1. the reaction (EtCp)* → CH3CH2CCHCHCHCH* on Co/Si-terminated CoSi2(110): harmonic transition-state theory on r2SCAN+rVV10//rev-vdW-DF2 (remark: the same calculation in rev-vdW-DF2 missed its lab check on barriers) log10 of the forward rate constant in s⁻¹ (200 °C) 6.8, log10 of the forward rate constant in s⁻¹ (300 °C) 7.8, log10 of the forward rate constant in s⁻¹ (400 °C) 8.4, log10 of the backward rate constant in s⁻¹ (300 °C) 7.3
2. gaseous Fe(CO)3(OH2), name: aquatricarbonyliron: CCSD(T)//ωB97X-D3(BJ) (remark: not checked against measurements; a large triples correction; spin-contaminated; a ground state's spin is unsure) adiabatic ionization energy 6.68 eV